Within DFT (PBEsol), PbCdSn₂Te₄ [Pmmm, No. 47] is found to have a volume of 31 Å³ per atom.